| crystal | system | method | remark | ΔEB(Si 2p) referenced to the mean EB inside the Si without the defect [eV] |
|---|---|---|---|---|
| Si(001) with an overlayer of SiO2 (model 2) | Si atom (bonded to 2 O at 1.61 to 1.63 Å and 2 Si at 2.32 to 2.35 Å; 2.3 Å from the defect's centre; 1.3 Å into the Si from the interface) at a regular Si-Si bond with added H (charge 0; spin moment 1 μB; 1.8 Å into the Si from the interface) in a stack | PBEsol ΔSCF on HSE06 geometries | atoms' shifts narrowly missed their lab check; one small model of the interface; the mean of any spin-split line; atoms move off their sites; the passivant doesn't stay bonded at the defect; the named bond stays whole, and another breaks; the frozen core made Si's shifts 12% too large in test molecules | 1.37 |